RPBE ΔSCF on r2SCAN+rVV10 geometries run on Mo(110) (clean surface), Si atom (in C5H13O2Si; bonded to 2 O and C, and to 2 Mo of the surface) of reacted Si(nPr)(OMe)3 (split into C5H13O2Si (on Mo) and CH3O (on Mo)), areal coverage of 0.65 per square nanometer (remark: not checked against measurements; other products may be lower) finished: core-level Si 2p3/2 binding-energy shift (relative to Si bonded to 3 O and C in gaseous Si(nPr)(OMe)3, after adding the adsorbate-free surface's work function) = -1.69 eV
r2SCAN ΔSCF on r2SCAN+rVV10 geometries run on Si(100)-(2×1), with one H on each dimer atom, Si atom (in H2ISi; bonded to 2 H and I, and to Si of the surface) of the adsorbed product of the step Si-H* + SiH2I2 → Si-SiH2I* + HI, coverage 0.85 per nm² (remark: not checked against measurements; the product may have lower forms) finished: core-level Si 2p3/2 binding-energy shift (relative to Si bonded to 2 H and 2 I in gaseous SiH2I2) = -2.65 eV, initial-state part of the Si 2p3/2 shift (relative to Si bonded to 2 H and 2 I in gaseous SiH2I2) = -0.93 eV, final-state (screening) part of the Si 2p3/2 shift (relative to Si bonded to 2 H and 2 I in gaseous SiH2I2) = -1.72 eV
r2SCAN ΔSCF on r2SCAN+rVV10 geometries run on a-InGaZnO4 with OH coverage of 6.9 nm⁻², Si atom (in Cl5Si2; bonded to 2 Cl and Si, and to O of the surface) of the adsorbed product of the step O-H* + Si2Cl6 → O-Si(SiCl3)Cl2* + HCl (SiCl3 = trichlorosilyl), areal coverage of 0.86 per square nanometer (remark: not checked against measurements; one small patch, and a learned potential made the glass; the surface is metastable, as it has a lower form; the product may have lower forms) finished: core-level Si 2p3/2 binding-energy shift (relative to Si bonded to 3 Cl and Si in gaseous Si2Cl6) = -1.77 eV, initial-state part of the Si 2p3/2 shift (relative to Si bonded to 3 Cl and Si in gaseous Si2Cl6) = -0.91 eV, final-state (screening) part of the Si 2p3/2 shift (relative to Si bonded to 3 Cl and Si in gaseous Si2Cl6) = -0.86 eV
r2SCAN ΔSCF on r2SCAN+rVV10 geometries run on clean (001)-oriented C54 TiSi2 surface, Si atom (in H7NSi3; bonded to 2 H and N, and to Si and Ti of the surface) of reacted trisilylamine (split into H8NSi3 (on Si and Ti) and H (on Si and Ti)), areal coverage of 0.64 per square nanometer (remark: not checked against measurements; the thin slab distorts; the surface is metastable, as it has a lower form; other products may be lower) finished: core-level Si 2p3/2 binding-energy shift (relative to Si bonded to 3 H and N in gaseous SiH3(NSi2H6), after adding the adsorbate-free surface's work function) = -2.76 eV, initial-state part of the Si 2p3/2 shift (relative to Si bonded to 3 H and N in gaseous SiH3(NSi2H6), after adding the adsorbate-free surface's work function) = 0.32 eV, final-state (screening) part of the Si 2p3/2 shift (relative to Si bonded to 3 H and N in gaseous SiH3(NSi2H6), after adding the adsorbate-free surface's work function) = -3.08 eV
PBEsol ΔSCF on r2SCAN+rVV10 geometries run on (101) face of alpha-cristobalite SiO2 carrying 4.9 hydroxyls per square nanometre as single silanols, Si atom (in Cl2HSi; bonded to H and 2 Cl, and to O of the surface) of the adsorbed product of the step O-H* + SiHCl3 → O-SiHCl2* + HCl, areal coverage of 0.61 per square nanometer (remark: not checked against measurements; the product may have lower forms) finished: core-level Si 2p3/2 binding-energy shift (relative to Si bonded to H and 3 Cl in gaseous SiHCl3) = -0.26 eV
r2SCAN ΔSCF on r2SCAN+rVV10 geometries run on hydroxylated m-HfO2(-111) with terminal and bridging OH coverages of 2.3 and 2.3 nm⁻², Si atom (bonded to 3 C and Cl) of intact adsorbed SiMe3Cl, areal coverage of 0.76 per square nanometer (remark: not checked against measurements; at best metastable, as a reacted form is lower) finished: core-level Si 2p3/2 binding-energy shift (relative to Si bonded to 3 C and Cl in gaseous SiMe3Cl) = -0.15 eV, initial-state part of the Si 2p3/2 shift (relative to Si bonded to 3 C and Cl in gaseous SiMe3Cl) = 0.87 eV, final-state (screening) part of the Si 2p3/2 shift (relative to Si bonded to 3 C and Cl in gaseous SiMe3Cl) = -1.02 eV
r2SCAN ΔSCF on r2SCAN+rVV10 geometries run on Cu(111) (clean surface), Si atom (bonded to 3 C and Cl) of intact adsorbed SiMe3Cl, areal coverage of 1.14 per square nanometer (remark: not checked against measurements; the hole is probably overscreened in this small cell) finished: core-level Si 2p3/2 binding-energy shift (relative to Si bonded to 3 C and Cl in gaseous SiMe3Cl, after adding the adsorbate-free surface's work function) = -0.58 eV, final-state (screening) part of the Si 2p3/2 shift (relative to Si bonded to 3 C and Cl in gaseous SiMe3Cl, after adding the adsorbate-free surface's work function) = -1.67 eV
r2SCAN ΔSCF on r2SCAN+rVV10 geometries run on Ir(111) (clean surface), Si atom (in C2H6Si; bonded to 2 C, and to 2 Ir of the surface) of the adsorbed product of the step SiMe3* → SiMe2* + Me* (earlier: SiMe3(NMe2) dissociates at its bond to NMe2), areal coverage of 0.98 per square nanometer (remark: not checked against measurements; the product may have lower forms) finished: core-level Si 2p3/2 binding-energy shift (relative to Si bonded to N and 3 C in gaseous SiMe3(NMe2), after adding the adsorbate-free surface's work function) = -1.13 eV, initial-state part of the Si 2p3/2 shift (relative to Si bonded to N and 3 C in gaseous SiMe3(NMe2), after adding the adsorbate-free surface's work function) = 1.91 eV, final-state (screening) part of the Si 2p3/2 shift (relative to Si bonded to N and 3 C in gaseous SiMe3(NMe2), after adding the adsorbate-free surface's work function) = -3.04 eV
PBEsol ΔSCF on r2SCAN+rVV10 geometries run on hydroxylated α-Al2O3 (0001) facet with bridge-bonded OH at a surface concentration of 15.3/nm², Si atom (bonded to 3 Cl and Si) of intact adsorbed Si2Cl6, areal coverage of 0.73 per square nanometer (remark: not checked against measurements; partly dissociated, with a bond stretched by over 18%; a bond of the surface opens) finished: core-level Si 2p3/2 binding-energy shift (relative to Si bonded to 3 Cl and Si in gaseous Si2Cl6) = -2.71 eV
r2SCAN ΔSCF on r2SCAN+rVV10 geometries run on NiAl(110) (clean surface), Si atom (in H7NSi3; bonded to 3 H and N) of reacted trisilylamine (split into H7NSi3 (on Al and Ni) and 2 × H (on Ni)), areal coverage of 1.08 per square nanometer (remark: not checked against measurements; other products may be lower) finished: core-level Si 2p3/2 binding-energy shift (relative to Si bonded to 3 H and N in gaseous SiH3(NSi2H6), after adding the adsorbate-free surface's work function) = -1.30 eV, initial-state part of the Si 2p3/2 shift (relative to Si bonded to 3 H and N in gaseous SiH3(NSi2H6), after adding the adsorbate-free surface's work function) = 0.77 eV, final-state (screening) part of the Si 2p3/2 shift (relative to Si bonded to 3 H and N in gaseous SiH3(NSi2H6), after adding the adsorbate-free surface's work function) = -2.07 eV
r2SCAN ΔSCF on r2SCAN+rVV10 geometries run on (0001)-oriented β-Si3N4 with surface concentrations of 6.0 × 10¹⁴ NH2/cm² and 6.0 × 10¹⁴ NH/cm², Si atom (in SiH2; bonded to 2 H, and to N of the surface) of the adsorbed product of the step N-SiH3* + H → N-SiH2* + H2 (earlier: SiH3(NiPr2) binds at N-H and loses NiPr2 as HNiPr2), areal coverage of 0.67 per square nanometer (remark: not checked against measurements; the product may have lower forms; less sure, as electrons probably drifted into a level that the hole pulls down) finished: core-level Si 2p3/2 binding-energy shift (relative to Si bonded to 3 H and N in gaseous SiH3(NiPr2)) = -1.68 eV, final-state (screening) part of the Si 2p3/2 shift (relative to Si bonded to 3 H and N in gaseous SiH3(NiPr2)) = -1.41 eV
r2SCAN ΔSCF on r2SCAN+rVV10 geometries run on clean CoSi2(111) with the surface stacking sequence Si/Co/Si, Si atom (in C8H21N2Si; bonded to H and 2 N, and to Co of the surface) of reacted SiH2(NHtBu)2 (split into C8H21N2Si (on Co and Si) and H (on Co and Si)), areal coverage of 0.91 per square nanometer (remark: not checked against measurements; other products may be lower) finished: core-level Si 2p3/2 binding-energy shift (relative to Si bonded to 2 H and 2 N in gaseous SiH2(NHtBu)2, after adding the adsorbate-free surface's work function) = -0.68 eV, initial-state part of the Si 2p3/2 shift (relative to Si bonded to 2 H and 2 N in gaseous SiH2(NHtBu)2, after adding the adsorbate-free surface's work function) = 1.94 eV, final-state (screening) part of the Si 2p3/2 shift (relative to Si bonded to 2 H and 2 N in gaseous SiH2(NHtBu)2, after adding the adsorbate-free surface's work function) = -2.62 eV
PBEsol ΔSCF on r2SCAN+rVV10 geometries run on bare NiSi(010), in the setting Pnma, whose b is the shortest axis, Si atom (bonded to O and 3 C) of intact adsorbed SiMe3(OMe), coverage 0.89 per nm² (remark: not checked against measurements; the thin slab distorts; the surface is metastable, as it has a lower form; the hole is probably overscreened in this small cell) finished: core-level Si 2p3/2 binding-energy shift (relative to Si bonded to O and 3 C in gaseous SiMe3(OMe), after adding the adsorbate-free surface's work function) = 0.45 eV
PBEsol ΔSCF on r2SCAN+rVV10 geometries run on MgO(100) (clean surface), Si atom (bonded to 4 Cl, and to O of the surface) of intact adsorbed SiCl4, areal coverage of 0.71 per square nanometer (remark: not checked against measurements; a bond of the surface opens) finished: core-level Si 2p3/2 binding-energy shift (relative to Si bonded to 4 Cl in gaseous SiCl4) = -2.26 eV
r2SCAN ΔSCF on r2SCAN+rVV10 geometries run on W(110) (clean surface), Si atom (bonded to N and 3 C) of intact adsorbed SiMe3(NMe2), areal coverage of 0.88 per square nanometer (remark: not checked against measurements) finished: core-level Si 2p3/2 binding-energy shift (relative to Si bonded to N and 3 C in gaseous SiMe3(NMe2), after adding the adsorbate-free surface's work function) = 0.37 eV, initial-state part of the Si 2p3/2 shift (relative to Si bonded to N and 3 C in gaseous SiMe3(NMe2), after adding the adsorbate-free surface's work function) = 2.22 eV, final-state (screening) part of the Si 2p3/2 shift (relative to Si bonded to N and 3 C in gaseous SiMe3(NMe2), after adding the adsorbate-free surface's work function) = -1.85 eV
RPBE ΔSCF on r2SCAN+rVV10 geometries run on Co(0001) (clean surface), Si atom (in Cl2Si; bonded to 2 Cl, and to 3 Co of the surface) of reacted Si2Cl6 (split into Cl3Si2 (on Co) and 3 × Cl (on Co)), areal coverage of 1.19 per square nanometer (remark: not checked against measurements; other products may be lower) finished: core-level Si 2p3/2 binding-energy shift (relative to Si bonded to 3 Cl and Si in gaseous Si2Cl6, after adding the adsorbate-free surface's work function) = -3.51 eV
r2SCAN ΔSCF on r2SCAN+rVV10 geometries run on Al(111) (clean surface), Si atom (bonded to 2 H and 2 Cl, and to Al of the surface) of intact adsorbed SiH2Cl2, areal coverage of 0.91 per square nanometer (remark: not checked against measurements; partly dissociated, with a bond stretched by over 18%; at best metastable, as a reacted form is lower) finished: core-level Si 2p3/2 binding-energy shift (relative to Si bonded to 2 H and 2 Cl in gaseous SiH2Cl2, after adding the adsorbate-free surface's work function) = -4.46 eV, initial-state part of the Si 2p3/2 shift (relative to Si bonded to 2 H and 2 Cl in gaseous SiH2Cl2, after adding the adsorbate-free surface's work function) = -1.36 eV, final-state (screening) part of the Si 2p3/2 shift (relative to Si bonded to 2 H and 2 Cl in gaseous SiH2Cl2, after adding the adsorbate-free surface's work function) = -3.10 eV
RPBE ΔSCF on r2SCAN+rVV10 geometries run on RuAl(110) (clean surface), Si atom (in SiH2; bonded to 2 H, and to 2 Ru of the surface) of reacted SiH4 (split into SiH2 (on Ru) and 2 × H (on Ru)), areal coverage of 1.00 per square nanometer (remark: not checked against measurements; other products may be lower) finished: core-level Si 2p3/2 binding-energy shift (relative to Si bonded to 4 H in gaseous SiH4, after adding the adsorbate-free surface's work function) = -3.70 eV
r2SCAN ΔSCF on r2SCAN+rVV10 geometries run on AlN(10-10) slab with each top Al terminated by a single NH2 and each top N by a single H, Si atom (in ClH2Si; bonded to 2 H and Cl, and to 2 N of the surface) of the adsorbed product of the step N-H* + SiH2Cl2 → N-SiH2Cl* + HCl, areal coverage of 1.08 per square nanometer (remark: not checked against measurements; the product may have lower forms) finished: core-level Si 2p3/2 binding-energy shift (relative to Si bonded to 2 H and 2 Cl in gaseous SiH2Cl2) = -3.72 eV, initial-state part of the Si 2p3/2 shift (relative to Si bonded to 2 H and 2 Cl in gaseous SiH2Cl2) = -2.35 eV, final-state (screening) part of the Si 2p3/2 shift (relative to Si bonded to 2 H and 2 Cl in gaseous SiH2Cl2) = -1.37 eV
PBEsol ΔSCF on r2SCAN+rVV10 geometries run on Ru(0001) (clean surface), Si atom (in ClSi; bonded to Cl, and to 3 Ru of the surface) of reacted SiH3Cl (split into ClSi (on Ru) and 3 × H (on Ru)), areal coverage of 0.99 per square nanometer (remark: not checked against measurements; other products may be lower) finished: core-level Si 2p3/2 binding-energy shift (relative to Si bonded to 3 H and Cl in gaseous SiH3Cl, after adding the adsorbate-free surface's work function) = -2.95 eV
PBEsol ΔSCF on r2SCAN+rVV10 geometries run on hydroxylated monoclinic ZrO2(-111), with 4.5 bridging OH per nm², Si atom (in SiH2; bonded to 2 H, and to 2 O of the surface) of reacted SiH2Cl2 (split into SiH2 (on O) and 2 × Cl (on Zr)), coverage 0.75 per nm² (remark: not checked against measurements; other products may be lower) finished: core-level Si 2p3/2 binding-energy shift (relative to Si bonded to 2 H and 2 Cl in gaseous SiH2Cl2) = -2.54 eV
RPBE ΔSCF on r2SCAN+rVV10 geometries run on TiN(100) (clean surface), Si atom (in C3H9Si; bonded to 3 C, and to N of the surface) of the adsorbed product of the step SiMe3Cl → SiMe3* + Cl*, areal coverage of 0.86 per square nanometer (remark: not checked against measurements; the product may have lower forms) finished: core-level Si 2p3/2 binding-energy shift (relative to Si bonded to 3 C and Cl in gaseous SiMe3Cl, after adding the adsorbate-free surface's work function) = -2.68 eV
RPBE ΔSCF on r2SCAN+rVV10 geometries run on bare Rh(111), Si atom (in SiH; bonded to H, and to 3 Rh of the surface; one of 2 alike) of reacted Si2H6 (split into H2Si2 (on Rh) and 4 × H (on Rh)), coverage 1.01 per nm² (remark: not checked against measurements; other products may be lower) finished: core-level Si 2p3/2 binding-energy shift (relative to Si bonded to 3 H and Si in gaseous Si2H6, after adding the adsorbate-free surface's work function) = -2.29 eV
HSE06 ΔSCF on r2SCAN+rVV10 geometries run on GaAs(110) (clean surface), Si atom (in ClH2Si; bonded to 2 H and Cl, and to As of the surface) of reacted SiH2Cl2 (split into ClH2Si (on As) and Cl (on Ga)), areal coverage of 0.74 per square nanometer (remark: not checked against measurements; other products may be lower) finished: core-level Si 2p3/2 binding-energy shift (relative to Si bonded to 2 H and 2 Cl in gaseous SiH2Cl2) = -2.44 eV
r2SCAN ΔSCF on r2SCAN+rVV10 geometries run on Ge(100)-(2×1), with one SH and one H on each dimer, and every SH on the same side of the row, Si atom (in C3H9Si; bonded to 3 C, and to S of the surface) of the adsorbed product of the step S-H* + SiMe3(NMe2) → S-SiMe3* + HNMe2, coverage 0.78 per nm² (remark: not checked against measurements; the product may have lower forms) finished: core-level Si 2p3/2 binding-energy shift (relative to Si bonded to N and 3 C in gaseous SiMe3(NMe2)) = -0.43 eV, initial-state part of the Si 2p3/2 shift (relative to Si bonded to N and 3 C in gaseous SiMe3(NMe2)) = 1.21 eV, final-state (screening) part of the Si 2p3/2 shift (relative to Si bonded to N and 3 C in gaseous SiMe3(NMe2)) = -1.64 eV